First-principles data

| Formula | Symmetry | System | Functional | Remark | Result |
|---|---|---|---|---|---|
| surface reaction cyclo[CCHCHCHCHCH](a) → CHCHCHCHCCH(a) on the Cu(111) facet | - | - | r2SCAN+rVV10//rev-vdW-DF2 | not checked against measurements | energy change of the surface reaction, each species adsorbed on its own 1.33 eV |
| SiC | F-43m | recoiling C atom, bonded to 4 Si, 184-atom cell at 0 K, kicked along [-0.2 -1 -0.57], 29° from pointing at a bonded neighbour, on a line that passes 0.9 Å from the Si atom 1.6 Å ahead | r2SCAN molecular dynamics | - | peak kinetic energy of any non-PKA atom (11.9 eV recoil) 2.9 eV; peak kinetic energy of any non-PKA atom (17.2 eV recoil) 4.1 eV; peak kinetic energy of any non-PKA atom (20.6 eV recoil) 4.8 eV; peak kinetic energy of any non-PKA atom (24.8 eV recoil) 5.6 eV; peak kinetic energy of any non-PKA atom (29.7 eV recoil) 6.4 eV; peak kinetic energy of any non-PKA atom (32.6 eV recoil) 6.8 eV |